First-principles data

Compound & Symmetry & Case & Method & Remark & Density of states N(E) averaged over approximately E$_{F}$ ± 0.4 eV [states/eV per atom] \\
\hline
trigonal PtBi$_{2}$ & P31m & Ge-for-Bi substitution (site 2 of 3), 1 in 18 & PBEsol & - & 0.418 \\
orthorhombic PtSi & Pnma & Zn-for-Pt substitution, 1 in 16 & PBE & - & 0.275 \\
Ti$_{2}$SiGe & Pmmm & - & PBE & - & 0.660 \\
Hf$_{2}$ZrTiTe$_{8}$ & P2/m & - & LDA & doubtful: the average over energy may be far from the value at the Fermi level itself, and can even change the other way & 0.363 \\
WTi$_{4}$C$_{5}$ & R$\bar{3}$m & - & PBEsol & - & 0.259 \\
Zr2Nb3Si2N3 & Cm & - & r2SCAN & - & 0.433 \\
CSi$_{3}$ & Fmm2 & neutral vacancy on the C sublattice, 32-atom cell & PBE & - & 0.138 \\
MAX-phase Mo$_{2}$GaC & - & neutral vacancy on the C sublattice, 32-atom cell & r2SCAN & - & 0.494 \\
WTiSiGe & Pmm2 & Ta substituting for W, 1 in 8 & PBEsol & - & 0.478 \\
HfZr3TiN5 & R3m & C substituting for N (site 1 of 5), 20% C & revTPSS & - & 0.320 \\
MoSeTe & Pmn2$_{1}$ & As-for-Te substitution (site 1 of 2), 12.5% As & MS2 & - & 0.314 \\
epsilon-Au$_{3}$In & - & Sn-for-In substitution, 25% Sn & PBEsol & - & 0.323 \\
NiAl$_{2}$ & P$\bar{3}$m1 & - & LDA & - & 0.449 \\
ZrNb$_{2}$CN$_{2}$ & C2/m & - & PBEsol & - & 0.400 \\
AuIn$_{2}$Sn$_{2}$ & Aea2 & Zn-for-Au substitution, 16.7% Zn & PBEsol & - & 0.418 \\
NbRuAl$_{2}$ & I$\bar{4}$m2 & Zr-for-Nb substitution, 20% Zr & PBE & - & 0.477 \\